formula & space group & case & theory & result \\
\hline
Cd2Zn2Sn3GeO12 & R3 & - & PBEsol & hole effective mass m$_{h}$* harmonically averaged over directions 2.983 m0; formation energy referenced to the R3 phases of CdZnSn$_{2}$O$_{6}$ and CdZnGe$_{2}$O$_{6}$ 10.14 meV/atom \\
Hf3Mo2WN6 & P-62m & - & PBEsol & density of states within about 0.4 eV of the Fermi energy 0.485 states/eV per atom; formation energy referenced to the P$\bar{6}$m2 phases of HfWN$_{2}$ and HfMoN$_{2}$ -1.866 meV/atom \\
AlBN$_{2}$(11$\bar{2}$0) slab & P3m1 & 5.7 Å slab & PBE & EA 2.71 eV \\
MgZn4O5 & R3m & neutral O vacancy (site 4 of 5), 30-atom cell, from the pure elements & MACE-MPA-0 (machine-learned potential) & E$_{f}$ 4.29 eV \\